Simulation summary

r2SCANh gives Pb5Ta4O15 (P-3m1) (remark: the crystal is unstable) an energy to give off solid PbO of -0.40 eV per formula unit of PbO.